Formula, Space group, Case, Method, Result
ZrNi2In5, "I4/mmm, #139", (001)-plane biaxial strain: +1.5%, DFT-PBEsol, N(E) within ~0.2 eV of EF 0.376 states/eV per atom; strain energy 3.893 meV per atom; average in-plane stress (tensile positive) 2.213 GPa
Cr2GaC MAX phase, "P63/mmc, #194", "under biaxial strain of -3% in the (0001) plane, other dimensions fixed", AM05, N(E) within ~0.2 eV of EF 0.696 states/eV per atom